{"formula": "W2P3", "sg": "No. 12", "xc": "PET-OMAD-S (machine-learned potential)", "remark": "without LO-TO splitting", "top zone-centre optical mode [cm^-1]": 466}
{"formula": "ScCu2Si", "sg": "No. 63", "xc": "DFT-PBEsol", "remark": "without LO-TO splitting", "top zone-centre optical mode [cm^-1]": 371}
{"formula": "Pb6S5Te", "sg": "No. 12", "xc": "MACE-MPA-0 (machine-learned potential)", "remark": "without LO-TO splitting", "top zone-centre optical mode [cm^-1]": 195}
{"formula": "VWAl", "sg": "No. 156", "xc": "MACE-MPA-0 (machine-learned potential)", "remark": "without LO-TO splitting", "top zone-centre optical mode [cm^-1]": 320}